Within HSE06, a threefold-coordinated Ge with a dangling bond, bonded to two Ge and one Si, near the interface of SiO₂ on strain-relaxed Si₀.₂₅Ge₀.₇₅(001) (0.5 Å into the Si0.25Ge0.75 from interface 2, total charge 0, reaction: Ge-H + HF → Ge-F + H2) (remark: one path at one site in one model; the products have a lower arrangement; not checked against measurements) is found to have an energy of the final state relative to the neutral passivated site alone and HF in the gas of 0.63 eV.